| compound | space group | functional | volume [Å³/atom] |
|---|---|---|---|
| Br4FPbSc | C2/m | r2SCAN+rVV10 | 26.9 |